Formula, System, Theory, Remark, Ionization energy [eV]
GeBi2Te4, "sheet, two layers, parallel, Te over a deeper Te", HSE06@PBE, -, 5.01
PtSSe, "sheet, bilayer, parallel stacking, Se over S", PBE+D3(BJ), doubtful, 6.26
VPO3, sheet, DFT-LDA, "doubtful: a missing or small moment may come from starting with too little spin, or none", 5.46
molybdenum(IV) telluride, "sheet, bilayer, one layer rotated by 180°, Te directly above Mo", rev-vdW-DF2, -, 5.09